DFT results

Calculations on a neutral P vacancy (site 1 of 4) in Nb8As3P5 (space group Amm2) (32-atom cell, from the pure elements) with GGA-PBEsol yield a formation energy of 4.50 eV.